crystal  system  method  remark  Bader charge of the reacting Ti atom at the transition state [e]  Bader charge of the reacting C atom at the transition state [e]  Bader charge of the reacting H atom at the transition state [e]
bare (100) face of TiN  reaction Mo(PhEt)2 → C16H19Mo* + H* (by C-H scission, on the surface's metal atoms; Mo(PhEt)2 = bis(ethylbenzene)molybdenum) at a full inhibitor layer of trimethoxy(propyl)silane (bound by Si(nPr)(OMe)3 → SiC5H13O2* + CH3O*; 1.7 per nm²), less one molecule per cell,, simulation cell cross-section 1.78 nm²  r²SCAN+rVV10  an unconfirmed saddle; its electronic state is in doubt  1.91  -0.27  -0.14